{"formula": "SiO2/Si(001)", "case": "Si atom (bonded to 1 H at 1.49 Å, 1 O at 1.64 Å and 2 Si at 2.33 Å; 1.2 Å into the Si from the interface) in a stack", "xc": "DFT-HSE06", "remark": "one small model of the interface", "Si IAO charge (ground state) [e]": 0.69}
{"formula": "SiO2 on 4H-SiC(0001) and (000-1) (model 4)", "case": "Si atom (bonded to 4 C at 1.80 to 1.92 Å; 1.8 Å from the defect's centre; 1.3 Å into the 4H-SiC from the interface at the C face (000-1) of 4H-SiC) at a C dangling bond (backed by three Si) (charge -1; 0.8 Å into the 4H-SiC from the interface at the C face (000-1) of 4H-SiC) in a stack", "xc": "DFT-HSE06", "remark": "one small model of the interface", "Si IAO charge (ground state) [e]": 1.06}
{"formula": "HfO2/SiO2/Si(001) stack with Al doping in the dielectric", "case": "Si atom (bonded to 3 Si at 2.28 to 2.40 Å; 0.0 Å from the defect's centre; 1.0 Å into the Si from the Si/SiO2 interface at the channel's upper face) at a Si dangling bond (backed by three Si) (charge +1; 1.0 Å into the Si from the Si/SiO2 interface at the channel's upper face) in a stack", "xc": "DFT-HSE06", "remark": "one small model of the interface", "Si IAO charge (ground state) [e]": 0.22}